Simulation summary

When Ti at an interstitial site in 3C-SiC is calculated with r2SCAN, the shortest Ti–C bond length, q = +3 is 1.94 Å.

We ran HSE06 on Ti at an interstitial site in diamond (C) and found that its shortest Ti–C bond length, q = +2 is 1.72 Å, its shortest Ti–C bond length, q = +1 is 1.77 Å, its shortest Ti–C bond length, q = 0 is 1.79 Å, its shortest Ti–C bond length, q = -1 is 1.81 Å and its shortest Ti–C bond length, q = -2 is 1.79 Å.